Compound  Space group  Case  Method  Remark  Result
As1 O2 Rb1  Pbcm  -  hybrid DFT (HSE06)  -  calculated minimum direct band gap 5.18 eV
RbNa2BN2  I4/mmm  -  DFT (r2SCAN)  without LO-TO splitting  highest Γ-point phonon frequency 1676 cm-1
MoO3·H2O  P2_1/c  window: 120 400  r2SCAN+rVV10  -  highest Γ-point phonon frequency without LO–TO splitting 3549 cm-1
RePt2  P63/mmc  -  DFT (r2SCAN)  -  magnetic moment per atom 0.00 μ_B/atom
Ca1 F4 Pd1  I4/mcm  -  DFT (r2SCAN)  -  ΔHf -2.82 eV atom⁻¹
Fe1 In1 Rh2  Fm-3m  transition: Curie  PBE force theorem, Monte Carlo  -  Curie temperature from the magnetic force theorem 520 K
Cs1 O2 P1 S1  P2_1/c  -  r2SCAN+rVV10  -  average volume per atom 22.3 Å³ per atom
H5 Li2 Ni1  Imm2  -  DFT (PBEsol)  -  magnetic moment per atom 0.00 μ_B/atom
Fe2 Se3  Cc  -  r2SCAN, averaged at 300 K  -  average effective mass of holes 1.25 m_0
Br2 Cl1  C2  -  the Bethe-Salpeter equation (on r2SCAN's bands)  -  lowest singlet exciton binding energy from the Bethe–Salpeter equation 1.102 eV; first bright exciton energy above S1 0.000 meV; total oscillator strength density of the lowest-lying bright exciton 1.21 per nm³; oscillator strength of the first bright exciton along its strongest polarization direction 3.6 per nm³; E(S1) − E(T1) 503.4 meV
H1 Li1 O1  P4/nmm  -  DFT (r2SCAN)  -  electron effective mass m* 0.69 m_0
InSn2I5  I4/mcm  -  DFT (r2SCAN)  -  calculated energy band gap 1.57 eV